Formula	System	Functional	Remark	Result
the gas-phase reaction Ru(chd)(CO)2 + SiH3NHSiH3 → RuH(N(SiH3)2)(chd)(CO)2	second reactant: a molecular model of an imide bridge; surface modeled: silicon nitride; chd: 1,3-cyclohexadiene	ωB97X-D3(BJ)	the new group bends back onto the metal, which a surface may not allow; a species has a lower, rearranged form	H-N distance (broken bond, in the product) 2.76 Å; H-N Mayer bond order (broken bond, in the product) 0.00; Ru-H distance (new bond in the product) 1.59 Å; Ru-H Mayer bond order (new bond in the product) 0.86; Ru-N distance (new bond in the product) 2.14 Å; Ru-N Mayer bond order (new bond in the product) 0.44
gas-phase reaction HN(CH3)2 + Si(O)(OSiH3)2 → Si(OH)(OSiH3)2(N(CH3)2)	second reactant: a molecular model of a silanone, which is an Si=O; surface modeled: silica	ωB97X-D3(BJ)	-	H-N distance (reacting bond in the first reactant) 1.01 Å; H-N Mayer bond order (reacting bond in the first reactant) 0.98
gas-phase reaction Hf(CH3)2Cp2 + cyclo[NHSiH2NHSiH2] → Hf(cyclo[NSiH2NHSiH2])(CH3)Cp2 + CH4	second reactant: a molecular model of a silazane ring of two Si; surface modeled: silicon nitride	ωB97X-D3(BJ)	a structure keeps a stray imaginary mode	H-N distance (reacting bond in the second reactant) 1.00 Å; H-N Mayer bond order (reacting bond in the second reactant) 0.96
gas-phase reaction C6H5NH2 + cyclo[OSiH2OSiH2OSiH2OSiH2] → C6H5NHSiH2OSiH2OSiH2OSiH2OH	second reactant: a molecular model of a siloxane ring of four Si; surface modeled: silica	ωB97X-D3(BJ)	-	H-N distance (broken bond, in the product) 3.91 Å; H-N Mayer bond order (broken bond, in the product) 0.00; H-O distance (new bond in the product) 0.97 Å; H-O Mayer bond order (new bond in the product) 0.91; Si-N distance (new bond in the product) 1.73 Å; Si-N Mayer bond order (new bond in the product) 1.09